Within DFT-HSE06, trigonal NaLiBe₂P₂ (P3̄m1) is found to have a calculated minimum direct band gap of 2.737 eV.